First-principles data

- H2 adsorbed on Sc/Si-terminated ScSi(010) (axes c < a < b): r²SCAN+rVV10//rev-vdW-DF2 (remark: the same calculation in rev-vdW-DF2 missed its lab check) chemisorption or physisorption energy (negative if bound) -0.24 eV
- bis(1-dimethylamino-2-propoxo)copper adsorbed on hydroxylated α-Al2O3(0001), with 15.3 bridging OH per nm², associative (non-dissociative) adsorption at 0.73 nm⁻²: r²SCAN+rVV10 (remark: not checked against measurements) E_slab+ads − E_slab − E_ads,free -1.49 eV
- BMe3 adsorbed on a free monolayer of MoS2, coverage 0.72 per nm², intact: ωB97M-V//r²SCAN+rVV10 (remark: not checked against measurements) E_slab+ads − E_slab − E_ads,free -0.45 eV
- HfCl4 adsorbed on silicon (100)-(2×1) with one NH2 and one H on every dimer, the NH2 groups lined up on the same side of the row, associative (non-dissociative) adsorption at 0.85 nm⁻²: HSE06-D3//r²SCAN+rVV10 (remark: not checked against measurements) E_slab+ads − E_slab − E_ads,free -2.00 eV
- Rh(acac)(CO)2 adsorbed on Si-terminated MnP-type RhSi(011) (axes b < a < c), acac: acetylacetonate: RPBE//rev-vdW-DF2 (remark: the same calculation in rev-vdW-DF2 missed its lab check) chemisorption or physisorption energy (negative if bound) -0.91 eV, formation energy taking Rh(s), CH4(g), H2O(g) and H2(g) as the reference states 9.49 eV
- iPrOH adsorbed on Ge(100)-(2×1), with one H on each dimer atom, associative (non-dissociative) adsorption at 0.78 nm⁻²: HSE06-D3//r²SCAN+rVV10 (remark: not checked against measurements) E_slab+ads − E_slab − E_ads,free -0.40 eV
- cyclo[CH(SiCl3)CHCHCHCH] adsorbed on Si-terminated C49-TiSi2(021) (axes a < c < b): r²SCAN+rVV10//rev-vdW-DF2 (remark: the same calculation in rev-vdW-DF2 missed its lab check) chemisorption or physisorption energy (negative if bound) -1.37 eV, E_f (vs. HCl(g), SiH4(g), CH4(g), H2(g)) 2.71 eV
- NH3/wz-ZnO(10-10), hydroxylated (terminal OH: 3.0 nm⁻², bridging OH: 3.0 nm⁻², H2O: 3.0 nm⁻²), associative (non-dissociative) adsorption at 0.75 nm⁻²: RPA@PBEsol//r²SCAN+rVV10 (remark: not checked against measurements) E_slab+ads − E_slab − E_ads,free -0.38 eV